With r2SCAN+rVV10, we obtain for monoclinic RbK2NpS4 (No. 10) a mh* along b of 1.3 m0.